| Compound | Space group | Case | Method | Remark | Result |
|---|---|---|---|---|---|
| CaF2 | Fm-3m | fluorite-type structure, in shear on (001) along [110], other stresses relaxed | DFT (r2SCAN) | - | true shear stress (at 1.4% shear strain) 0.49 GPa; true shear stress (at 3.5% shear strain) 1.22 GPa; true shear stress (at 7% shear strain) 2.41 GPa; true shear stress (at 10.5% shear strain) 3.51 GPa; true shear stress (at 14% shear strain) 4.52 GPa; true shear stress (at 17.5% shear strain) 5.34 GPa |
| non-crystalline HfO2 with 6.7 surface OH groups per square nanometer | - | reaction O-H* + HfCl4 → O-HfCl3* + HCl at a full inhibitor layer of (dimethylamino)trimethylsilane (bound by SiMe3(NMe2) + H* → SiC3H9* + C2H7N; 2.5 per nm²), surface cell area 1.19 nm², p = 10 Pa | transition-state theory on HSE06-D3(BJ)//r2SCAN+rVV10 | not checked against measurements; one patch of a glass that a learned potential made; with estimated vibrations | log10 of the net rate per site in s⁻¹, ignoring competing reactions (150 °C) 1.0; log10 of the net rate per site in s⁻¹, ignoring competing reactions (250 °C) 2.7; log10 of the net rate per site in s⁻¹, ignoring competing reactions (350 °C) 2.1 |
| phosphorus-doped oxide (PSG) with 1 P per 8 Si (Si32P4O74 cell) | - | reaction Si-O + H2 → Si-H + H-O of one molecule with one Si-O bond, scissile bond of 1.63 Å chosen to give a low-energy product, attacked Si center 4-fold coordinated by O, departing O 2-fold by Si with a bond angle of 156° | transition-state theory on r2SCAN+rVV10 | not checked against measurements; the glass is a bond-switching model; no tunnelling or back reaction | log10 of the prefactor in s⁻¹ (including the zero-point term, 900 °C) 12.4 |
| a-Si3N4 with 4.3 NH2/nm² and 4.3 NH/nm² | - | surface N atom (bonded to 3 Si, and to Hf of the adsorbate; 1.5 Å below the adsorbate-free surface's top heavy atom) beside intact adsorbed Hf(OMe)4, adsorbate coverage of 0.86 per nm² | HSE06 ΔSCF on r2SCAN+rVV10 geometries | its lab check passed, but had no case like this; one small patch, and a learned potential made the glass; the surface is metastable, as it has a lower form | core-level N 1s binding energy (from the vacuum level of the adsorbate-free surface, calibrated to one measured line) 401.74 eV; core-level N 1s binding-energy shift (relative to the substrate's own line) 0.67 eV |
| Sr-doped monoclinic ZrO2 (P21/c) with Sr on 6.25% of cation sites and charge-compensating vacancies on 3.12% of O sites | - | relaxed lattice parameters and positions (zero stress), one Zr30Sr2O62 SQS, no configurational averaging | HSE06 on r2SCAN+rVV10 geometries | not checked against measurements | highest filled level relative to the polar Pca21 phase's (aligned at the anions) 0.00 eV; lowest empty level relative to the polar Pca21 phase's (aligned at the anions) -0.15 eV |
| the gas-phase ligand exchange Rh(cod)Cp + AlH3 → RhH(cod) + AlH2Cp | - | cod: 1,5-cyclooctadiene | transition-state theory with Eckart tunneling on r2SCAN-D4//ωB97X-D3(BJ) | not checked against measurements; in ωB97M-V at 300 °C it's limited by the products' separation, so only an upper bound; one step's saddle wasn't found in DFT | log10 of the rate constant in cm³ molecule⁻¹ s⁻¹ (100 °C, high-pressure limit) -23.6; log10 of the rate constant in cm³ molecule⁻¹ s⁻¹ (200 °C, high-pressure limit) -20.1; log10 of the rate constant in cm³ molecule⁻¹ s⁻¹ (300 °C, high-pressure limit) -17.8; log10 of the rate constant in cm³ molecule⁻¹ s⁻¹ (400 °C, high-pressure limit) -16.1 |
| one oxygen atom introduced into the amorphous Ti42Si8N50 structure | - | in one cell, at the most stable site, with nearby atoms Si 1.66, Ti 1.91, Ti 2.32 Å away | DFT (r2SCAN) | a learned potential made the glass | Bader charge of O -1.47 e; rough partial volume of O 3.8 Å³; largest displacement of a host atom (one of Si) 0.30 Å |
| gas-phase reaction BH2OC(CF3)(CHC(CF3)(O)) → BOC(CF3)(CHC(CF3)(O)) + H2 | - | - | rev-vdW-DF2//PBE0-D3(BJ) | not checked against measurements | reaction enthalpy at 298 K 203.2 kJ/mol |
| amorphous GaZnO_x (Ga/Zn = 1/2) | - | O atom (bonded to 1 Ga and 3 Zn; 3.81 Å from the defect) at an O vacancy (charge +2; the missing O was bonded to 4 Zn; nearest metals Zn at 2.2 Å, Zn at 2.6 Å, Zn at 3.0 Å, Ga at 3.1 Å and Zn at 3.2 Å) | LAK on r2SCAN geometries | such values missed their lab check; a learned potential made the glass | quadrupole coupling C_Q of ¹⁷O 2.00 MHz |
| Au2PbP2 | Cmcm | r2SCAN-optimized geometry with lattice parameters a < c < b | r2SCAN with spin–orbit coupling | - | ballistic conductance per area (across the (001) plane) 0.364 ×10¹⁵ S/m²; ballistic conductance per area (across the (100) plane) 0.442 ×10¹⁵ S/m²; ballistic conductance per area (across the (010) plane) 0.335 ×10¹⁵ S/m²; ballistic conductance per area (across the (110) plane) 0.443 ×10¹⁵ S/m²; ballistic conductance per area (across the (101) plane) 0.447 ×10¹⁵ S/m²; ballistic conductance per area (across the (011) plane) 0.375 ×10¹⁵ S/m² |
| a-InGaZnO (In:Ga:Zn = 3:1:2) | - | O atom (bonded to 2 In and 1 Ga at 1.87 to 2.12 Å), quenched structure 6, no defects | LAK on r2SCAN geometries | such values missed their lab check; a learned potential made the glass | quadrupole coupling C_Q of ¹⁷O 4.29 MHz |
| Si | - | Al_Si–C_i, ground-state configuration in each charge state | hybrid DFT (HSE06) | - | relaxation volume (charge -1, Fermi level at the valence band top) 11.8 Å³; relaxation volume (charge -1, Fermi level at the conduction band bottom) 14.7 Å³; slope of the formation energy with tensile biaxial strain in the (001) plane (charge -1, Fermi level at the valence band top, minimum over orientations) -178 meV/%; slope of the formation energy with tensile biaxial strain in the (001) plane (charge -1, Fermi level at the valence band top, maximum over orientations) 83 meV/%; slope of the formation energy with tensile strain under uniaxial stress along [110] (charge -1, Fermi level at the valence band top, minimum over orientations) -124 meV/%; slope of the formation energy with tensile strain under uniaxial stress along [110] (charge -1, Fermi level at the valence band top, maximum over orientations) 96 meV/% |
| gas-phase dissociative electron attachment e⁻ + Ru(Me-amd)(CO)2 → Ru(Me-amd)(CO)⁻ + CO | - | Me-amd: N,N'-dimethylacetamidinato | ωB97M-V//ωB97X-D3(BJ) | not checked against measurements | thermochemical threshold energy at 0 K 1.21 eV |
| the gas-phase abstraction SiH4 + H → SiH3 + H2 | - | - | ωB97X-D3(BJ) | - | activation entropy at 298 K and 1 bar (from separated reactants, doublet path) -77.2 J/(mol K); zero-point contribution to the activation enthalpy (from separated reactants, doublet path) -3.2 kJ/mol |
| bare Co(0001) | - | reaction Ru(C6H6)(chd) → C12H13Ru* + H* (by C-H scission; Ru(C6H6)(chd) = (benzene)(1,3-cyclohexadiene)ruthenium), 0.84 nm² cell | rev-vdW-DF2//r2SCAN+rVV10 | not checked against measurements | reaction energy (from the separated reactants to the adsorbed products) -1.18 eV |
| 4H-SiC | - | O_C–F_i, 4H polytype, charge 0, spin 1/2, on the quasi-cubic site of C, about Cs symmetry, nucleus: F with 2 Si at 1.67 to 1.98 Å, part of the defect, 1.98 Å from the atom with the most spin | hybrid DFT (HSE06) | - | net spin on the atom (in its Voronoi cell) 0.021 electrons; net s spin on the atom (in its PAW sphere) 0.005 electrons; net p spin on the atom (in its PAW sphere) 0.002 electrons |
| non-crystalline SiO2 | - | one HF molecule, at one cell's limiting aperture, a ring window of 10 Si and 10 O atoms, centered 2.52 Å from the closest atom of the undeformed glass, nearest contact H–O 2.42 Å | transition-state theory on r2SCAN+rVV10 | not checked against measurements; a learned potential made the glass; a lower path may be missing; uncertain by an order of magnitude or more; a real film may be far more permeable | log10 of the permeability in mol/(m s Pa) (that cell's, dilute gas, 200 °C) -11.0; log10 of the permeability in mol/(m s Pa) (that cell's, dilute gas, 400 °C) -11.6; log10 of the permeability in mol/(m s Pa) (that cell's, dilute gas, 900 °C) -12.0 |
| bare W(110) versus amorphous HfO2 with 6.7 OH per nm² | - | initial uptake of tetrakis(dimethylamido)hafnium after the inhibitor chlorotrimethylsilane (100 Pa; a layer with a one-molecule gap in each cell wherever it stays), precursor at 10 Pa | transition-state theory on optB88-vdW//r2SCAN+rVV10 (no better than guessing on published processes) | r2SCAN+rVV10 missed its lab check on sticking probabilities; first steps on ideal surfaces, not a film's selectivity; one patch of a glass that a learned potential made; this approach missed its lab check on selectivity; uptake on HfO2 is rough; uptake on W(110) may be too high | log10 of the uptake rate on W(110) over that on HfO2 (150 °C) 0.0; log10 of the uptake rate on W(110) over that on HfO2 (250 °C) 0.1 |
| gas-phase dissociation SH(OiPr) → S(OiPr) + H | - | - | CCSD(T)//ωB97X-D3(BJ) | not checked against measurements | bond dissociation energy at 0 K 3.23 eV |
| the gas-phase reaction GeH3(OiPr) → GeH3 + OiPr | - | - | ωB97M-V//PBE0-D3(BJ) | not checked against measurements | bond dissociation enthalpy at 298 K 361.2 kJ/mol; Gibbs energy of reaction at 298 K and 1 bar 313 kJ/mol; Gibbs energy of reaction at 500 K and 1 bar 279 kJ/mol; Gibbs energy of reaction at 700 K and 1 bar 245 kJ/mol |
| low-density amorphous structure of InGaZnO4 at 5.53 grams per cubic centimetre | - | O atom (neighbours Zn at 2.05 Å (which has 4 O), In at 2.06 Å (5 O), In at 2.10 Å (4 O), Zn at 2.16 Å (5 O); 3.43 Å from the defect) at an O vacancy holding one H (charge 0; as H on metal; the missing O was bonded to 2 In and 1 Ga; nearest metals In at 1.9 Å, Ga at 2.0 Å, In at 2.2 Å, Zn at 3.9 Å and Zn at 3.9 Å) | DFT (r2SCAN) | a learned potential made the glass; this form is never the stable one in HSE06 | net s spin on the atom (in its PAW sphere) 0.005 electrons; net p spin on the atom (in its PAW sphere) 0.057 electrons |
| gas-phase reaction In(NEtMe) → InH + MeN=CHMe | - | - | PBE0-D3(BJ) | not checked against measurements; the saddle lies below the separated products | activation enthalpy at 298 K (one step) 118.4 kJ/mol; activation entropy at 298 K and 1 bar (one step) 6 J/(mol K) |
| ordered Hf0.5Zr0.5O2 | Pc | point defect La_Zr, polar orthorhombic phase, Hf and Zr in alternate (001) planes, charge +1, spin 1, about C1 symmetry, nucleus: Hf with 7 O at 2.02 to 2.27 Å, 7.73 Å from the atom with the most spin | DD-PBE0 on HSE06 geometries | a lower, rearranged state exists; the defect's images may have set the spin's place | net spin on the atom (in its Voronoi cell) 0.008 electrons |
| a-InGaZnO (In:Ga:Zn = 1:1:2) | - | Ga atom (with a share of the trapped electrons; neighbours O at 1.83, 1.92 and 1.92 Å; nearest metal Zn at 2.57 Å; 4.31 Å from the defect) at interstitial H (charge -1; as a hydroxyl; nearest metals Zn at 2.4 Å, Zn at 2.5 Å, In at 2.7 Å, Zn at 2.8 Å and Zn at 3.3 Å) | HSE06 on r2SCAN geometries | such values missed their lab check; a learned potential made the glass; metals trap two of the electrons, and in HSE06 such forms are almost never as stable as charge +1; includes a lasting rearrangement of the glass | quadrupole coupling C_Q of ⁷¹Ga 24.2 MHz; field-gradient asymmetry η 0.65 |